Computed values

When an O vacancy with added 2 H near the interface of amorphous Al2O3 on β-Ga2O3(-201) (1.1 Å into the β-Ga2O3 from interface 1) is calculated with r2SCAN (remark: one site in one model; not checked against measurements), the binding energy (positive if bound) relative to 2 separate atoms of interstitial H 4.3 Å into the β-Ga2O3 (Fermi level at the CBM of β-Ga2O3) is 0.08 eV.